DFT results

1. monoclinic HfO2 in P21/c, S on O's site next to a vacancy of O: r2SCAN meta-GGA (remark: a level of S_O–v_O may be missing) E_bind (energy released on pairing) for S_O^•• + v_O^•• → (S_O-v_O)^•••• 0.55 eV, E_bind (energy released on pairing) for S_O^× + v_O^•• → (S_O-v_O)^•• 1.37 eV, E_bind (energy released on pairing) for S_O^× + v_O^• → (S_O-v_O)^• 0.75 eV, E_bind (energy released on pairing) for S_O^× + v_O^× → (S_O-v_O)^× 0.34 eV, E_bind (energy released on pairing) for S_O′ + v_O′ → (S_O-v_O)′′ 0.45 eV